First-principles data

Calculations on P on Ga's site in zinc-blende GaAs (F-43m) (charge +1, Td symmetry, atom: the defect's P, with 4 As as neighbours) with r2SCAN (remark: the cell may be too small) yield a highest local vibrational mode (LVM) frequency with only this atom allowed to move of 268 cm-1, a ν̃_E (intermediate-stiffness axis, all other atoms fixed) of 268 cm-1 and a lowest vibrational wavenumber from the single-atom partial Hessian (all other atoms frozen) of 267 cm-1.

With HSE06, we obtain for Mo on C's site in C (Fd-3m) (with the pure elements as reservoirs) (remark: a hybrid suits this metal reservoir poorly; not checked against measurements) a midgap formation energy of 12.05 eV, a stable charge state q at midgap EF of 0.00 e, a formation energy E_f of the defect with charge +2 for a Fermi level at the top of the valence band of 11.16 eV, a formation energy E_f of the defect with charge +1 for a Fermi level at the top of the valence band of 11.29 eV and a formation energy E_f of the defect with charge 0 for a Fermi level at the top of the valence band of 12.05 eV.

With scalar-relativistic Hartree-Fock, we obtain for the rubidium–strontium neutral-atom pair in isolation (zero of energy at infinitely separated atoms, lowest electronic state obtained) (remark: not checked against measurements) an interaction energy at a separation of 2.2 Å of 6.409 eV, an interaction energy at a separation of 2.4 Å of 4.232 eV, an interaction energy at a separation of 2.6 Å of 2.909 eV, an interaction energy at a separation of 2.8 Å of 2.094 eV, an interaction energy at a separation of 3 Å of 1.552 eV and an interaction energy at a separation of 3.25 Å of 1.097 eV.

Calculations on the rhenium–gold neutral-atom pair in isolation (energies in the center-of-mass system, collision at zero impact parameter, lowest state found) with scalar-relativistic ωB97M-V (remark: not checked against measurements) yield a r_min at 1000 eV of 0.777 Å and a r_min at 3000 eV of 0.588 Å.

Calculations on Mg solute at the Ir Σ5(210)[001] STGB (fcc) (substitutional at Ir site, 6.05 solute atoms/nm²) with r²SCAN + Landauer transport (remark: this method missed its lab check on pure metals' clean boundaries; may not be converged) yield a solute-induced increase in specific grain boundary resistance of 0.507 fΩ m², a specific resistance (resistance × area) of 0.963 fΩ m², a mean electron reflectivity of 66.4 % and an area-normalised Landauer conductance, G/A of 0.6893 ×10¹⁵ S/m².

Calculations on an O atom (bonded to 1 Ga and 3 Zn; 2.71 Å from the defect) at an O vacancy holding one H (charge -1; as H on metal; the missing O was bonded to 1 In, 1 Ga and 1 Zn; nearest metals Ga at 1.8 Å, Zn at 2.1 Å, In at 2.7 Å, In at 3.0 Å and Zn at 3.0 Å) in amorphous In-Ga-Zn oxide (In:Ga:Zn = 5:1:6) with LAK on r²SCAN geometries (remark: such values missed their lab check; a learned potential made the glass; it may ionize in a larger cell; metals trap two of the electrons, and in HSE06 such forms are almost never as stable as charge +1; includes a lasting rearrangement of the glass) yield a ¹⁷O quadrupolar coupling constant C_Q of -3.16 MHz.

Calculations on the aqueous reaction SiH3-OH + HF (Si-O bond cleavage) (3 additional explicit H₂O, etchant at 1 mol L⁻¹, associative reaction path) with PBE0-D3(BJ)/SMD//B3LYP-D4 (remark: this method missed its lab check; no saddle was found, so a constrained structure stands in for it) yield a Gibbs free energy of TS3 (Si-O bond cleavage) relative to the separated reactants at 25 °C of 14.5 kJ/mol.

With HSE06 ΔSCF on r²SCAN geometries, we obtain for an O atom (neighbours Ga at 1.92 Å (which has 5 O), In at 2.12 Å (5 O), In at 2.22 Å (5 O), In at 2.43 Å (6 O)) in amorphous 10:1:1 indium-gallium-zinc oxide (pristine, quenched model 2) (remark: not checked against measurements; a learned potential made the glass) an O 1s core-level shift (CLS) from the mean O binding energy in the pristine film of 0.26 eV.

Calculations on the reaction C2H4* → CH2CH* + H* on Si/Ti-terminated C54-TiSi2(131) (axes a < b < c) with harmonic transition-state theory on r²SCAN+rVV10//rev-vdW-DF2 (remark: the same calculation in rev-vdW-DF2 missed its lab check on barriers; the barrier may be too low, as DFT didn't follow the whole path) yield a log10 of the forward rate coefficient in s⁻¹ at 200 °C of 4.6, a log10 of the forward rate coefficient in s⁻¹ at 300 °C of 6.2, a log10 of the forward rate coefficient in s⁻¹ at 400 °C of 7.3, a log10 kb (s⁻¹ per site, unit coverages) at 300 °C of 4.8 and a log10 of the fraction of gas-phase collisions with the surface that lead to reaction at 300 °C of 0.0.

With HSE06, we obtain for ruthenium at the niobium position (RuNb) in ferroelectric NbLiO3 (R3c) (remark: less sure for a partly filled d or f shell; the host's gap is unsure) an acceptor level (0/-) above Ev of 2.93 eV, an acceptor level (0/-) below Ec of 2.30 eV, a double acceptor level (-/2-) above Ev of 3.41 eV, a double acceptor level (-/2-) below Ec of 1.82 eV, a triple acceptor level (2-/3-) above Ev of 4.06 eV and a triple acceptor level (2-/3-) below Ec of 1.17 eV.

Calculations on Fe6 cluster adsorbed on monolayer WSe2 (best structure from the search, no reaction with the substrate) with rev-vdW-DF2 (remark: the same calculation in r2SCAN+rVV10 missed its lab check; a much lower form may have been missed; rests on an intact structure that is metastable against reacting with the surface) yield a ΔE of fission into supported clusters of size 4 and 2 of 2.96 eV.

With scalar-relativistic MP2, we obtain for the beryllium–hafnium neutral-atom pair in isolation (lowest-lying state found, classical elastic scattering, repulsive part of the interaction, vs. relative kinetic energy) (remark: not checked against measurements) a σm at 100 eV of 2.33 Å², a σm at 300 eV of 1.30 Å², a σm at 1000 eV of 0.608 Å² and a σm at 3000 eV of 0.269 Å².

Calculations on an O atom (neighbours Ga at 1.86 Å (which has 4 O), Ga at 2.04 Å (5 O), In at 2.15 Å (6 O)) in amorphous InGaZnO4 (defect-free, quenched sample 3, 1 eV broadening, energy scale calibrated to ZnO's measured peak) with LAK with a full core hole on r²SCAN geometries (remark: such values missed their lab check; a learned potential made the glass) yield an onset energy of the oxygen K-edge NEXAFS spectrum at the 0.25 Mb level of 531.38 eV, an O K-edge absorption centroid position in the 528–548 eV window of 538.40 eV, an energy of the 1st of 2 peaks in the oxygen K-edge X-ray absorption spectrum of 534.3 eV and an O K-edge absorption peak energy (2nd of 2 peaks) of 539.4 eV.

With ωB97X-D3(BJ), we obtain for gaseous InHEt2 (name: diethylhydridoindium) a central atom–ligand distance d(In–H) of 1.737 Å, a central atom–ligand distance d(In–C) of 2.155 Å, an angle C-In-C of 120 °, a min ∠C-In-H of 119 ° and a maximum C–In–H valence angle of 121 °.

With r²SCAN+rVV10//rev-vdW-DF2, we obtain for CH2NC(CH3)NCH2 adsorbed on Ni-terminated δ-Ni2Si(100) (axes b < a < c) (remark: the same calculation in rev-vdW-DF2 missed its lab check) an energy of formation from CH4(g), NH3(g) and H2(g) of 4.75 eV.

With optB88-vdW//r²SCAN+rVV10, we obtain for the reaction Ru(EtCp)2 → C14H17Ru* + H* (by C-H scission; Ru(EtCp)2 = bis(ethylcyclopentadienyl)ruthenium) at a full inhibitor layer of trimethoxy(propyl)silane (bound by Si(nPr)(OMe)3 → SiC5H13O2* + CH2O* + ½ H2; 2.0 per nm²) on bare W(110) (1.48 nm² cell) (remark: not checked against measurements; the inhibitors move aside, over an unknown barrier) a transition-state energy relative to the separated reactants of 0.28 eV, a surface reaction barrier starting from the adsorbed state of 1.58 eV, an ETS(inhibited) − ETS(uninhibited), each at its best site of 3.40 eV and a reaction energy to the adsorbed products, relative to the separated reactants of -0.71 eV.

With transition-state theory on r²SCAN+rVV10, we obtain for one NH3 molecule in amorphous SiO2 (at one cell's bottleneck, in a ring of 9 Si and 9 O atoms, centred 2.48 Å from the nearest atom of the undisturbed glass, closest contact H to O 2.27 Å) (remark: not checked against measurements; a learned potential made the glass; uncertain by an order of magnitude or more; a real film may be far more permeable) a log10 of that cell's dilute-gas permeability in mol/(m s Pa) at 200 °C of -15.0, a log10 of that cell's dilute-gas permeability in mol/(m s Pa) at 400 °C of -14.8 and a log10 of that cell's dilute-gas permeability in mol/(m s Pa) at 900 °C of -14.5.

With ωB97M-V//ωB97X-D3(BJ), we obtain for gaseous SiCl3(acac) (name: (acetylacetonato)trichlorosilane) a C 2p character of the orbital vacated on vertical ionization of 45 %, an O 2p character of the orbital vacated on vertical ionization of 26 %, a Cl 3p character of the orbital vacated on vertical ionization of 25 % and a r_rms of the orbital vacated on vertical ionisation of 2.3 Å.

With PBEsol ΔSCF on r²SCAN geometries, we obtain for interstitial W in wurtzite GaN (P63mc) (charge +4, atom: Ga with 4 N at 1.84 to 2.14 Å, 1 W at 2.42 Å and 3 Ga at 2.59 to 2.70 Å, 2.4 Å from the defect) (remark: such values missed their lab check, which had only other elements) a Ga 2p BE shift vs. pristine crystal of 1.92 eV.

With RPBE//rev-vdW-DF2, we obtain for the splitting of CHNCH* into HCN* and CH* on the CoSi2(111) surface with silicon as the outermost layer an Ea from the adsorbed reactant of 1.17 eV.

Calculations on monoclinic Hf0.5Zr0.5O2, space group P21/c, with Lu on 3.12% and Ta on 3.12% of cation sites (unstressed, disorder represented by a single Hf15Zr15LuTaO64 quasirandom cell) with r²SCAN+rVV10 yield a ⟨Z*⟩ of Lu of 3.86 e, a ⟨Z*⟩ of Hf of 5.19 e, a ⟨Z*⟩ of Zr of 5.26 e, a ⟨Z*⟩ of Ta of 6.23 e and a ⟨Z*⟩ of O of -2.61 e.

With rev-vdW-DF2, we obtain for the reaction Mo((CH3)3CN)(N(CH3)2)2* → Mo((CH3)3CN)(N(CH3)2)* + N(CH3)2* on Si-terminated tetragonal MoSi2(112) (remark: this method puts whole depositions too far uphill) a surface reaction energy ΔE, each adsorbate in its own cell of -0.64 eV.

With r2SCAN, we obtain for an interstitial carbon impurity at the asymmetric Σ75 (3 -4 0)/(2 -11 10) grain boundary with 52.2° misorientation in NiAl (CsCl structure) (site 3 of 108, sorted from most to least stable with an ML potential, 0.81 solute atoms nm⁻²) (remark: not checked against measurements; may depend on the cell's size) a segregation energy relative to the most stable site in bulk NiAl (negative if bound) of -1.94 eV.

With transition-state theory on optB88-vdW//r²SCAN+rVV10 (no better than guessing on published processes), we obtain for the initial uptake of bis(cyclopentadienyl)ruthenium after the inhibitor pyridine (100 Pa; a full layer wherever it stays) on bare Cu(111) surface versus a methylated amorphous SiO2 surface used to model SiOCH, with 2.8 Si-CH3 and 1.4 OH per nm² (partial pressure of the precursor: 10 Pa) (remark: r2SCAN+rVV10 missed its lab check on sticking probabilities; first steps on ideal surfaces, not a film's selectivity; one patch of a glass that a learned potential made; the slab may have a lower form; this approach missed its lab check on selectivity; uptake on Cu(111) is rough; uptake on SiOCH may be too low) a log10 of the Cu(111)/SiOCH uptake rate ratio at 150 °C of 11.2, a log10 of the Cu(111)/SiOCH uptake rate ratio at 250 °C of 8.3 and a log10 of the Cu(111)/SiOCH uptake rate ratio at 350 °C of 6.5.

With r²SCAN-D4/SMD//B3LYP-D4, we obtain for the reaction of the HF2⁻ anion with B(OH)2–OB(OH)2 (model compound for B2O3) that cleaves the B–O linkage in water (3 additional explicit H₂O, etchant at 1 mol L⁻¹, associative reaction path) (remark: this method missed its lab check; the change with temperature is unreliable) a log10(k_Eyring/s⁻¹) per bond at 80 °C with 1 mol/L etchant of 6.1.

Calculations on an ordered monolayer of the phosphonic acid C8H19O3P (R-PO(OH)2 → RPO3H* + H*, R = octyl, H* on a surface anion) on clean (001) surface of monoclinic WO3 (2-molecule cell, 3.69 molecules/nm²) with optB88-vdW on rev-vdW-DF2 geometries (remark: not checked against measurements; protons moved, so the layer isn't quite the equation's product) yield an energy of reaction per attached molecule starting from the unfunctionalised substrate and the gas (negative if downhill) of -2.89 eV.

Calculations on the tetragonal (P42/nmc) phase of HfO2 doped with Ca on 3.12% of cation sites, with 1.56% of the O sites vacant for charge compensation (in-plane cell vectors of the polar phase's (111) plane scaled by -1% biaxial strain, own orientation of lowest energy, one special quasi-random Hf31CaO63 cell) with LDA (remark: the same calculation in r2SCAN+rVV10 missed its lab check; the tetragonal cell is distorted, and is tetragonal only on average) yield a one third of the trace of the static dielectric tensor at fixed strain of 28.9, a static κ normal to the film at fixed strain, fourfold axis about 55° off the film normal of 32.3, a lowest principal clamped static permittivity ε^S of 22.7, an intermediate principal static κ at fixed strain of 28.8 and a highest principal static relative permittivity at constant strain of 35.2.

With r²SCAN+rVV10, we obtain for single Y atom on freestanding pristine monolayer PtSe2 in the 1T phase (remark: this method missed its lab check) an E_sheet + E_free atom − E_sheet+atom at the most stable site of 6.07 eV and an adsorption energy at the most stable site relative to bulk Y, negative if more stable than the bulk of -1.74 eV.

With r²SCAN+rVV10 on rescaled rev-vdW-DF2 geometries, we obtain for Ge substituting for one Cu atom in the first layer of the Cu(100) surface (remark: the same calculation in rev-vdW-DF2 missed its lab check on pure metals) a substitution energy of Ge for Cu relative to bulk Ge and bulk Cu of -0.70 eV and a segregation energy ΔE_seg referenced to a like site 5.4 Å beneath the surface (negative values favour this site) of -0.66 eV.

Calculations on gaseous Cr(CO)4⁺ (sextet, cation of: tetracarbonylchromium) with ωB97M-V//ωB97X-D3(BJ) (remark: a ground state's spin is unsure) yield an electronic spin-state splitting E_quartet − E_sextet of 0.14 eV.

Calculations on the gas-phase reaction HF + cyclo[CH2SiH2CH2SiH2] → CH3SiH2CH2SiH2F (second reactant: a molecular model of a carbosilane ring of two Si; surface modeled: a low-k organosilicate) with ωB97X-D3(BJ) yield a Hirshfeld partial charge on Si at the reaction center of the product of 0.42 e.

With r²SCAN+rVV10, we obtain for a slab model of the orthorhombic Pbcn ZrO2 (010) surface (free-standing, 6 cation layers) (clean slab, indexed to a 5.0 × 5.6 × 5.2 Å bulk cell) (remark: not checked against measurements; the Pbcn crystal isn't quite a minimum; the film left that phase as it relaxed, and what it became depends on the search) a mean cation q_Bader (cation layer 1 from the surface, two-face average) of 2.60 e, a mean cation q_Bader (cation layer 2 from the surface, two-face average) of 2.67 e and a mean cation q_Bader (cation layer 3 from the surface, two-face average) of 2.68 e.